Relaxed structures from a DFT study of gaseous AlMe2(iPr-amd); name: (N,N'-diisopropylacetamidinato)dimethylaluminium

They can include metastable forms and fragments. An ion may have rearranged or come apart. Learned potentials proposed many of the starting structures.

The cation of AlMe2(iPr-amd) (1 Al, 10 C, 23 H and 2 N atoms, charge +1, doublet), relaxed in ωB97X-D3(BJ):
36
pbc="F F F"
Al -1.174 -0.395 -0.76
C -1.842 -2.176 -0.408
H -1.788 -2.811 -1.31
H -2.903 -2.157 -0.108
H -1.283 -2.692 0.39
C -1.791 0.984 -1.969
H -2.811 1.316 -1.712
H -1.145 1.878 -1.964
H -1.838 0.619 -3.009
C -0.914 2.64 1.818
C -0.906 1.131 2.114
C -2.295 0.59 2.439
N -0.418 0.451 0.927
C 0.86 0.257 0.595
C 2.076 0.653 1.367
N 0.853 -0.357 -0.595
C 2.028 -0.803 -1.32
C 2.263 -2.277 -0.947
C 1.771 -0.617 -2.814
H -1.303 3.175 2.697
H -1.564 2.862 0.959
H 0.097 3.017 1.603
H -0.216 0.929 2.95
H -2.271 -0.496 2.613
H -2.685 1.075 3.345
H -2.995 0.801 1.614
H 1.817 1.017 2.368
H 2.763 -0.199 1.464
H 2.606 1.457 0.832
H 2.899 -0.205 -1.006
H 1.392 -2.889 -1.227
H 2.448 -2.401 0.13
H 3.141 -2.648 -1.495
H 1.57 0.437 -3.058
H 2.651 -0.942 -3.387
H 0.91 -1.223 -3.137

The anion of AlMe2(iPr-amd) (1 Al, 10 C, 23 H and 2 N atoms, charge -1, doublet), relaxed in ωB97X-D3(BJ):
36
pbc="F F F"
Al -1.215 -0.243 -0.241
C -1.067 -1.814 -1.479
H -1.528 -1.608 -2.465
H -1.579 -2.709 -1.075
H -0.012 -2.09 -1.659
C -3.138 0.215 0.044
H -3.698 -0.634 0.482
H -3.255 1.078 0.724
H -3.641 0.469 -0.909
C -0.67 -1.949 2.823
C 0.484 -1.164 2.196
C 1.516 -2.123 1.577
N -0.055 -0.234 1.244
C 0.782 0.7 0.588
C 1.603 1.675 1.394
N 0.016 1.157 -0.511
C 0.635 1.857 -1.601
C 1.678 1.003 -2.344
C -0.457 2.328 -2.564
H -0.314 -2.67 3.578
H -1.209 -2.509 2.038
H -1.389 -1.26 3.295
H 0.999 -0.62 3.021
H 2.317 -1.544 1.089
H 1.967 -2.791 2.335
H 1.034 -2.741 0.8
H 2.222 1.157 2.146
H 2.281 2.262 0.751
H 0.947 2.398 1.938
H 1.162 2.765 -1.231
H 1.188 0.123 -2.795
H 2.432 0.632 -1.631
H 2.188 1.574 -3.142
H -1.183 2.967 -2.037
H -0.038 2.889 -3.418
H -1.005 1.455 -2.962

The neutral form of AlMe(iPr-amd) (1 Al, 9 C, 20 H and 2 N atoms, doublet), relaxed in ωB97X-D3(BJ):
32
pbc="F F F"
Al 1.173 -0.085 -1.195
C 0.995 1.061 -2.79
H 0.922 0.469 -3.717
H 1.856 1.741 -2.908
H 0.084 1.681 -2.712
C 1.921 2.796 0.738
C 1.032 1.769 1.438
C 1.758 1.108 2.614
N 0.617 0.787 0.455
C -0.461 0.013 0.516
C -1.485 0.024 1.618
N -0.518 -0.789 -0.543
C -1.517 -1.815 -0.775
C -1.712 -1.967 -2.283
C -1.107 -3.143 -0.129
H 2.253 3.577 1.439
H 2.816 2.302 0.324
H 1.382 3.274 -0.094
H 0.143 2.3 1.826
H 1.11 0.376 3.121
H 2.65 0.573 2.251
H 2.077 1.858 3.356
H -2.491 0.164 1.197
H -1.478 -0.942 2.145
H -1.292 0.821 2.346
H -2.479 -1.495 -0.335
H -2.47 -2.732 -2.511
H -0.764 -2.272 -2.757
H -2.025 -1.013 -2.733
H -0.151 -3.488 -0.555
H -0.969 -3.032 0.958
H -1.868 -3.921 -0.302

The cation of AlMe(iPr-amd) (1 Al, 9 C, 20 H and 2 N atoms, charge +1, singlet), relaxed in ωB97X-D3(BJ):
32
pbc="F F F"
Al 0.747 0.207 -1.203
C 1.693 0.526 -2.829
H 1.917 -0.416 -3.354
H 2.644 1.05 -2.638
H 1.096 1.158 -3.506
C -0.151 -3.16 -1.443
C -0.918 -2.351 -0.401
C -2.399 -2.218 -0.751
N -0.281 -1.033 -0.301
C -0.386 -0.158 0.711
C -1.15 -0.375 1.974
N 0.284 0.967 0.414
C 0.452 2.138 1.281
C 1.668 1.965 2.191
C 0.568 3.374 0.394
H -0.574 -4.17 -1.539
H -0.217 -2.677 -2.433
H 0.91 -3.261 -1.167
H -0.816 -2.856 0.575
H -2.945 -1.63 0.003
H -2.522 -1.724 -1.728
H -2.871 -3.21 -0.809
H -0.56 -0.043 2.84
H -2.067 0.234 1.941
H -1.431 -1.426 2.103
H -0.456 2.235 1.9
H 1.776 2.833 2.858
H 2.588 1.881 1.591
H 1.585 1.063 2.817
H 1.455 3.298 -0.259
H -0.325 3.498 -0.236
H 0.685 4.28 1.005

The anion of AlMe(iPr-amd) (1 Al, 9 C, 20 H and 2 N atoms, charge -1, singlet), relaxed in ωB97X-D3(BJ):
32
pbc="F F F"
Al 1.386 -0.237 -1.213
C 0.868 1.093 -2.679
H 0.733 0.582 -3.653
H 1.664 1.85 -2.831
H -0.072 1.628 -2.439
C 1.944 2.793 0.764
C 1.039 1.743 1.412
C 1.77 1.022 2.554
N 0.613 0.827 0.383
C -0.469 0.064 0.432
C -1.451 0.043 1.582
N -0.534 -0.734 -0.623
C -1.523 -1.763 -0.834
C -1.603 -2.039 -2.337
C -1.187 -3.046 -0.059
H 2.311 3.526 1.503
H 2.81 2.293 0.3
H 1.401 3.324 -0.033
H 0.165 2.273 1.845
H 1.109 0.292 3.049
H 2.628 0.468 2.143
H 2.13 1.735 3.318
H -2.457 -0.24 1.242
H -1.132 -0.695 2.338
H -1.508 1.024 2.075
H -2.522 -1.412 -0.501
H -2.342 -2.826 -2.566
H -0.615 -2.364 -2.702
H -1.873 -1.121 -2.88
H -0.187 -3.398 -0.357
H -1.166 -2.859 1.026
H -1.927 -3.843 -0.258
